Formula & Space group & System & Method & Remark & Result \\
\hline
TiGeSi & C2/c & - & PBEsol & - & average DOS within approximately ±0.2 eV of the Fermi level 0.358 states/eV per atom \\
tungsten molybdenum chromium nitride WMo2CrN4 & P-3m1 & (11-20) surface plane, 4.2 Å thick layer & PBE & doubtful & average DOS within approximately ±0.2 eV of the Fermi level 0.690 states/eV per atom \\
titanium molybdenum nitride TiMoN & Imma & - & PBEsol & - & average DOS within approximately ±0.2 eV of the Fermi level 0.608 states/eV per atom \\
TaSTe & R3m & - & optB86b-vdW & - & average DOS within approximately ±0.2 eV of the Fermi level 0.899 states/eV per atom; mean Fermi speed 2.328 10⁵ m/s \\
NbWS4 & Pm & - & PBE+D3(BJ) & - & average DOS within approximately ±0.2 eV of the Fermi level 0.440 states/eV per atom \\
MnP-type platinum monogermanide & Pnma & - & PBEsol & - & average DOS within approximately ±0.2 eV of the Fermi level 0.250 states/eV per atom \\
B2 CoFe & Pm-3m & (110) surface plane, 9.9 Å thick layer & PBEsol & - & average DOS within approximately ±0.2 eV of the Fermi level 0.685 states/eV per atom; max. atomic spin moment ms 2.829 μ_B \\
Ni-Ga-Bi compound Ni2GaBi & Pmn2_1 & (100) surface plane, 8.1 Å thick layer & LDA & - & average DOS within approximately ±0.2 eV of the Fermi level 0.688 states/eV per atom \\
ordered W0.25Mo0.75 & R-3m & (0001) surface plane, 3.7 Å thick layer & PBE & - & average DOS within approximately ±0.2 eV of the Fermi level 1.461 states/eV per atom \\
tantalum trialuminide & - & (100) thin film, approximately 8 Å thick, with Ga on the outermost Al sites & PBE & - & average DOS within approximately ±0.2 eV of the Fermi level 0.579 states/eV per atom \\
Ir-Pd compound Ir2Pd3 & Immm & (001) surface plane, 6.8 Å thick layer & vdW-DF-cx & - & average DOS within approximately ±0.2 eV of the Fermi level 1.608 states/eV per atom \\
tantalum metal & - & (110) thin film, approximately 14 Å thick, with Mo on the outermost Ta sites & PBEsol & - & average DOS within approximately ±0.2 eV of the Fermi level 1.177 states/eV per atom \\
Ti-Ta-Al compound TiTaAl4 & Amm2 & (010) surface plane, 3.9 Å thick layer & r2SCAN & - & average DOS within approximately ±0.2 eV of the Fermi level 0.519 states/eV per atom \\
VTaO4 & Cmmm & (100) surface, 6.6 Å film & PBE & - & average DOS within approximately ±0.2 eV of the Fermi level 0.288 states/eV per atom; spin polarization near the Fermi level 47.96 %; max. atomic spin moment ms 1.563 μ_B \\
Ba-In-Bi compound Ba2InBi & Amm2 & (010) surface plane, 10.6 Å thick layer & PBE & - & average DOS within approximately ±0.2 eV of the Fermi level 1.019 states/eV per atom \\
HfTaS2Te2 & P2/m & isolated sheet, number of layers: 3 & r²SCAN+rVV10 & - & average DOS within approximately ±0.2 eV of the Fermi level 0.474 states/eV per atom \\